DFT results

| Formula | Space group | Method | Result |
|---|---|---|---|
| In2Ge2Ga2TeSe5 | Amm2 | GGA-PBEsol | Se–neighbour distance averaged over the 5 closest atoms 2.798 Å |
| monoclinic La4SeS3Cl4 | No. 6 | r²SCAN | Se–neighbour distance averaged over the 5 closest atoms 3.161 Å; S–neighbour distance averaged over the 5 closest atoms 3.118 Å |
| Hf6TeSe3 | Amm2 | r²SCAN+D3(BJ) | Se–neighbour distance averaged over the 5 closest atoms 2.741 Å |
| monoclinic Sc2Cu2S2TeSe | No. 8 | HSE | Se–neighbour distance averaged over the 5 closest atoms 2.652 Å; Te–neighbour distance averaged over the 5 closest atoms 2.787 Å |